formula	symmetry	system	functional	remark	result
AlMe2Cl adsorbed on hydroxylated monoclinic ZrO2(001), with 7.5 bridging OH per nm²	-	molecular adsorption, coverage 0.93 nm⁻²	r2SCAN+rVV10	-	deformation energy of the surface 0.63 eV; deformation energy of the adsorbate 0.70 eV; interaction energy of the deformed adsorbate and surface -3.54 eV; nonlocal dispersion term of the adsorption energy -0.42 eV
the gas-phase dissociative electron attachment e⁻ + AlMe3(CO) → AlMe2(CO)⁻ + CH3	-	-	B2GP-PLYP-D3(BJ)//ωB97X-D3(BJ)	not checked against measurements	thermochemical threshold energy at 0 K 2.56 eV
α-Al2O3	R-3c	Cl migration by the vacancy mechanism, path: the lowest for long-range travel, on O's site, paired with a vacancy of O, charge +3	DFT-PBEsol	the pair may not be bound; not checked against measurements	migration barrier 2.14 eV
YSi	Cmcm	Y vacancy	r2SCAN + dilute-defect thermodynamics with r2SCAN vibrations	this method missed its lab check on diffusion in compounds; uses lower magnetic states in which it wasn't relaxed	log10 of the equilibrium concentration per lattice site at 400 °C (stoichiometric crystal) -14.9; log10 of the equilibrium concentration per lattice site at 400 °C (0.2 at.% excess Si) -6.9; log10 of the equilibrium concentration per lattice site at 400 °C (0.2 at.% excess Y) -27.5
α-cristobalite SiO2(101) with 4.9 Q³ silanols/nm²	-	Ti atom (bonded to 4 O, and to O of the surface) of intact adsorbed Ti(OEt)4, coverage 0.61 × 10¹⁴ cm⁻²	PBEsol ΔSCF on r2SCAN+rVV10 geometries	not checked against measurements; less sure for a transition metal in a compound	core-level Ti 2p3/2 binding-energy shift (relative to Ti bonded to 4 O in gaseous Ti(OEt)4) 0.12 eV
amorphous oxide of In and Zn in the atomic ratio 1:2	-	O atom (neighbours Zn at 1.98 Å (which has 4 O), In at 2.06 Å (5 O), In at 2.10 Å (5 O); 2.53 Å from the defect) at an O vacancy (charge 0; the missing O was bonded to 2 In and 2 Zn; nearest metals In at 2.0 Å, Zn at 2.0 Å, Zn at 2.1 Å, In at 2.4 Å and Zn at 3.4 Å)	HSE06 ΔSCF on r2SCAN geometries	not checked against measurements; a learned potential made the glass; it may ionize in a larger cell	core-level O 1s binding-energy shift (relative to its element's mean in the defect-free film) -0.21 eV
bare amorphous InGaZnO4	-	etch step (*F)2(*O)2(*OH)GaF → the surface without it + GaF3(g) (GaF3 leaving; once the site has reacted with 3 HF), 1.16 nm² cell	HSE06-D3(BJ)//r2SCAN+rVV10	not checked against measurements; one patch of a glass that a learned potential made; other bonds change too	reaction energy (to the separated products) 2.94 eV
Sc-substituted wurtzite AlN (50% of all cation sites) with neighboring c-plane cation layers filled one by one	-	no external stress, supercell composition Al24Sc24N48, one polar domain	DFT-PBEsol	-	piezoelectric constant e33 1.93 C/m²; piezoelectric constant e31 -0.58 C/m²; piezoelectric constant e15 -0.31 C/m²; piezoelectric constant e31,f of a clamped film -1.86 C/m²